formula  symmetry  system  functional  ionisation energy [eV]
Rb2CdSbH  P2_1/m  (010) face, 7.1 Å thick film  vdW-DF2  3.21